InGa3Al2N6 (Cm), -3% biaxial strain in the (010) plane; PBEsol; mean electron mass 0.21 m_e
trigonal Zn2CaO3 (P3m1); PBEsol; mean electron mass 0.27 m_e
B4 magnesium monoxide; r2SCAN; mean electron mass 0.36 m_e
Ag2PbO2 (C2/c), -3% biaxial strain in the (001) plane; r2SCAN; mean electron mass 0.48 m_e
rhombohedral In2Sc2YN5 (R-3m), -0.8% (0001) biaxial strain; PBEsol; mean electron mass 0.33 m_e
orthorhombic ZnSiN2 (Pna21), -2% uniaxial strain along [001]; PBE+D3; mean electron mass 0.34 m_e
hexagonal ordered InGa0.5Al0.5O3 (P-6m2), +2.4% uniaxial strain parallel to [0001]; optB88-vdW; mean electron mass 0.23 m_e
tetragonal Ta2PbLi2O7 (I4/mmm); PBEsol; mean electron mass 0.44 m_e
AlGaP2 (P3m1); PBEsol; mean electron mass 0.28 m_e
rhombohedral Al3ScO6 (R3); PBEsol; mean electron mass 2.39 m_e
cubic trilithium bismuthide, -2.25% uniaxial strain parallel to [111]; PBEsol; mean electron mass 0.35 m_e
monoclinic ordered SnGe1.5Si0.5N4 (C2), +2.4% (001) biaxial strain; PBE+D3; mean electron mass 0.16 m_e
monoclinic ordered W0.5Mo0.5STe (Cm); rev-vdW-DF2; mean electron mass 0.55 m_e
hexagonal KS (dipotassium disulfide) (P-62m); AM05; mean electron mass 0.50 m_e
rhombohedral ZnK4AsP (R3m), -1.5% uniaxial strain parallel to [11-20]; PBE; mean electron mass 0.27 m_e
monoclinic BiSbO4 (bismuth antimonate) (P21/c), -1.5% (001) biaxial strain; PBE+D3(BJ); mean electron mass 0.49 m_e
orthorhombic SiO2 (silicon(IV) oxide) (Pccn), +1% (100) biaxial strain; r2SCAN; mean electron mass 0.52 m_e; vs experimental value: SiO2 (amorphous): electron mass 0.5 m_e (film, tunnelling effective mass, thermally grown thin oxide, Fowler-Nordheim tunnelling)
PtZrS2Se2, isolated sheet, uniaxial strain of +4.5% parallel to the shortest primitive vector; PBEsol; mean electron mass 0.44 m_e
rhombohedral LaLuO3 (lanthanum lutetium oxide) (R-3c), 8 GPa; revPBE+D3(BJ); mean electron mass 0.63 m_e
hexagonal HfSiC2 (P63mc); AM05; mean electron mass 0.49 m_e
NaMnBi (P4/nmm), -0.75% biaxial strain in the (110) plane; TASK; mean electron mass 1.29 m_e
α-NaOH (Cmcm), +3% biaxial strain in the (001) plane; SCAN; mean electron mass 0.51 m_e
monoclinic AlScLa2O6 (C2/m), +3% biaxial (100) strain at constant perpendicular cell length; PBEsol; mean electron mass 0.94 m_e
trigonal ordered ZnS0.5Se0.5 (P3m1), +3% biaxial (0001) strain at constant perpendicular cell length; PBEsol; mean electron mass 0.12 m_e
2H-tungsten(IV) telluride; r2SCAN+rVV10; mean electron mass 0.44 m_e
monoclinic Se3Cl2 (P21/c), -1.2% uniaxial strain parallel to [100]; SCAN; mean electron mass 0.85 m_e
orthorhombic ordered Si0.5Ge0.5 (Imm2), -0.5% (010) biaxial strain; PBEsol (remark: doubtful: the gap is so narrow that the bands may be inverted); mean electron mass 0.26 m_e
rhombohedral SnFe2PbO6 (R3); PBEsol; mean electron mass 0.94 m_e
orthorhombic Pt3Cs2S2Se2 (Fmm2), -1.5% uniaxial strain parallel to [100]; LDA (remark: doubtful); mean electron mass 0.95 m_e
rhombohedral ordered Sn0.5Ge0.25Si0.25O2 (R3m); r2SCAN; mean electron mass 0.41 m_e
trigonal caesium antimony chloride (P321), 2 GPa; PBEsol; mean electron mass 0.42 m_e
ZnGeO2 (Cmc21); rev-vdW-DF2; mean electron mass 0.35 m_e